compound	symmetry	case	functional	orientationally averaged effective hole mass (harmonic average) [m_e]
Mg3ZnS2Se2	I4/mmm	+2.25% uniaxial strain along [100], other dimensions held	DFT (r2SCAN)	0.453